According to r²SCAN ΔSCF on r²SCAN+rVV10 geometries, a C atom (bonded to 3 H and Al; one of 2 alike) of intact adsorbed AlMe2(OiPr) on (0001) surface of α-quartz (SiO2) with 9.7 geminal silanol groups per nm² (surface coverage 0.70 nm⁻²) (remark: not checked against measurements) has a C 1s core-level shift with respect to C bound to 3 H and Al in gaseous dimethylaluminum isopropoxide of -0.97 eV, an initial-state part of the C 1s shift (relative to C bonded to 3 H and Al in gaseous AlMe2(OiPr)) of -0.31 eV and a final-state (screening) part of the C 1s shift (relative to C bonded to 3 H and Al in gaseous AlMe2(OiPr)) of -0.66 eV.